| Formula | Case | Theory | Ionisation energy of the defect's deepest level with respect to the nearer band edge (HSE06) [eV] |
|---|---|---|---|
| beta-vanadium pentoxide | point defect Mg_i | the study of a defect in HSE06 (on r2SCAN+rVV10's structures) | 0.60 |